DFT results

crystal, symmetry, system, method, average net Bader charge of 2 arsenic atoms at a distance of 2.0 Å from the defect centre [e], average net Bader charge of 4 gallium atoms at a distance of 3.2 Å from the defect centre [e], average net Bader charge of 2 arsenic atoms at a distance of 3.4 Å from the defect centre [e], average net Bader charge of 2 arsenic atoms at a distance of 3.5 Å from the defect centre [e], net Bader charge of one gallium atom located 4.3 Å from the centre of the defect [e], average net Bader charge of 3 gallium atoms at a distance of 5.1 Å from the defect centre [e]
zinc-blende gallium arsenide, #216, "complex formed by gallium-site zinc and the lithium interstitial (Zn_{Ga}–Li_{i}), q = 0", DFT-r2SCAN, -0.82, 0.63, -0.67, -0.81, 0.63, 0.67